{"formula": "HfWO4", "sg": "P4/mmm", "case": "+1.5% uniaxial strain parallel to [001]", "xc": "MACE-MPA-0 (machine-learned potential)", "mean atomic volume [Å³ per atom]": 10.9}
{"formula": "CoRuCu", "sg": "P3m1", "xc": "MACE-MPA-0 (machine-learned potential)", "ΔH_f [eV atom⁻¹]": 0.21}
{"formula": "BaPbBr6", "sg": "R-3m", "xc": "PBEsol", "remark": "without LO-TO splitting", "highest-frequency Γ mode without LO–TO splitting [1/cm]": 160}
{"formula": "Pb3Ge5S3Se5", "case": "sheet", "xc": "PBE", "remark": "doubtful", "electron affinity [eV]": 4.22}
{"formula": "SnGe3O8", "sg": "Immm", "case": "+1.6% uniaxial strain parallel to [010]", "xc": "rigid-ion Morse (force field)", "ΔE vs. the undeformed cell [meV atom⁻¹]": 3.069, "axial stress under uniaxial loading (tensile positive) [GPa]": 6.024}
{"formula": "NaLaHf2O6", "sg": "I-42m", "xc": "PET-OMat-S (machine-learned potential)", "lowest optical phonon frequency at Γ (imaginary shown as negative) [1/cm]": -121.3}
{"formula": "ZrSn2PtSe8", "sg": "C2/m", "xc": "rSCAN", "remark": "doubtful: it includes the strain energy of another functional's geometry", "ΔH_f [eV atom⁻¹]": -0.66}
{"formula": "KAg2PS4", "sg": "I-42m", "xc": "PBE", "computed lowest direct bandgap [eV]": 2.036}
{"formula": "AlBN2", "sg": "P3m1", "case": "under 4 GPa", "xc": "mBJ", "hole effective mass m_h* harmonically averaged over directions [m₀]": 0.882}
{"formula": "Li4MnCo3O8", "sg": "R-3m", "xc": "PBEsol", "magnetic moment per atom [μ_B/atom]": 0.13}
{"formula": "Al2CoCu", "sg": "P4/mmm", "case": "+2.4% uniaxial strain parallel to [110]", "xc": "MACE-MPA-0 (machine-learned potential)", "ΔE vs. the undeformed cell [meV atom⁻¹]": 3.994, "axial stress under uniaxial loading (tensile positive) [GPa]": 4.316}
{"formula": "CeRu2Si2", "sg": "I4/mmm", "case": "-1.5% (001) biaxial strain", "xc": "SevenNet-0 (machine-learned potential)", "remark": "without LO-TO splitting", "highest-frequency Γ mode without LO–TO splitting [1/cm]": 355}
{"formula": "Sn2SiGeO8", "sg": "Immm", "case": "+2% (001) biaxial strain", "xc": "PBE", "remark": "without LO-TO splitting", "highest-frequency Γ mode without LO–TO splitting [1/cm]": 745}
{"formula": "As4Se3S3", "case": "sheet, uniaxially strained by +1% along a shortest lattice vector", "xc": "MACE-MPA-0 (machine-learned potential)", "ΔE vs. the undeformed cell [meV atom⁻¹]": 0.101, "uniaxial stress (tension positive) [N/m]": 0.065}
{"formula": "Sr2HfGeO6", "sg": "Fm-3m", "xc": "B3LYP", "computed lowest direct bandgap [eV]": 6.835}
{"formula": "Al3P2As", "sg": "Pmm2", "case": "+2.4% shear strain between [001] and [100]", "xc": "PBE", "CBM effective mass [m₀]": 0.31}
{"formula": "VMoC2", "sg": "P4/mmm", "case": "in the TaMoC2 lattice", "xc": "PBEsol", "computed bandgap energy [eV]": 0.00}
{"formula": "Cr3Fe3Ir2", "sg": "P-6m2", "xc": "SevenNet-l3i5 (machine-learned potential)", "mean atomic volume [Å³ per atom]": 12.2}
{"formula": "KHF2", "sg": "I4/mcm", "case": "-1.2% biaxial strain in the (110) plane", "xc": "LDA", "a-axis lattice constant [Å]": 5.453, "lattice parameter c [Å]": 6.429, "theoretical density [g cm⁻³]": 2.714, "mean nearest-neighbour distance [Å]": 1.512, "shortest K–X distance (X in the first shell) [Å]": 2.621, "first-shell K bond distance (max.) [Å]": 2.639, "measured": "unstrained KHF2 (tetragonal, I4/mcm): a = 5.67, c = 6.81 Å; unstrained KHF2 (α, I4/mcm): density = 2.37 g/cm³ (relative density)"}
{"formula": "Sc2HfSiO7", "sg": "Cm", "xc": "SevenNet-l3i5 (machine-learned potential)", "B_0 [GPa]": 123}
{"formula": "Sb2SSeI2", "case": "sheet, -1.5% equibiaxial in-plane strain", "xc": "r2SCAN+D3(BJ)", "electron affinity [eV]": 4.30}
{"formula": "Li4SnSiP4", "sg": "Amm2", "case": "at 12 GPa", "xc": "PBEsol", "mean atomic volume [Å³ per atom]": 15.1}
{"formula": "Sc4InN5", "sg": "C2/m", "case": "+2% strain along the [100] axis, no transverse cell relaxation", "xc": "PBEsol", "mean nearest-neighbour distance [Å]": 2.220, "shortest Sc–X distance (X in the first shell) [Å]": 2.199, "first-shell Sc bond distance (max.) [Å]": 2.280}
{"formula": "Nb4CN3", "sg": "Imm2", "case": "+2.4% uniaxial strain parallel to [010]", "xc": "MACE-MPA-0 (machine-learned potential)", "ΔE vs. the undeformed cell [meV atom⁻¹]": 11.06, "axial stress under uniaxial loading (tensile positive) [GPa]": 13.31}
{"formula": "YAu2Tl", "sg": "Fm-3m", "case": "at 0.5 GPa", "xc": "r2SCAN", "mean atomic volume [Å³ per atom]": 21.7}
{"formula": "NdMn2Fe2Zn2", "sg": "Pmn21", "xc": "PBE", "a-axis lattice constant [Å]": 4.084, "unit-cell edge length b [Å]": 7.821, "lattice parameter c [Å]": 7.108}
{"formula": "PbAl2ZrO6", "sg": "R32", "xc": "r2SCAN", "computed bandgap energy [eV]": 2.59}
{"formula": "NbZr2Ta5Si4", "sg": "Cmm2", "xc": "revTPSS", "computed bandgap energy [eV]": 0.00}
{"formula": "η-AuSn4", "sg": "Ccce", "xc": "PBE+D3(BJ)", "DOS near E_F (about ±0.2 eV) [states/eV per atom]": 0.432}
{"formula": "PdAu", "sg": "R-3m", "case": "+0.75% biaxial strain in the (0001) plane", "xc": "revPBE", "mean atomic volume [Å³ per atom]": 17.1}
{"formula": "hexagonal La2O3", "sg": "P-3m1", "case": "+1.5% biaxial strain in the (10-10) plane, other dimensions held", "xc": "WC", "remark": "doubtful", "CBM effective mass [m₀]": 1.37}
{"formula": "FeOF", "sg": "Pmn21", "case": "-2.4% (001) biaxial strain", "xc": "r2SCAN", "remark": "doubtful", "ΔE vs. the undeformed cell [meV atom⁻¹]": 7.829}